First-principles data

[PBEsol+U, on the structure from r2SCAN+U] CaCoTi2O6 (space group P42/nmc): electronic contribution to the dielectric constant = 7.04
[DFT (r2SCAN)] NaPd3Hg4Tl (space group P6/mmm), (0001) surface: vacuum work function = 3.51 eV
[a photodiode's simulation (drift-diffusion, with HSE06's gap and AMSET on r2SCAN's bands)] Rb5TaTl2As4 (space group Pnma) (remark: for evenly absorbed light, since the calculation absorbs none): bandwidth (BW) as a photodiode = 0.34 GHz, saturation photocurrent per unit area = 131.8 A/cm²
[r2SCANh] NaAu3Ga4S8 (space group Pbam): computed energy gap = 2.60 eV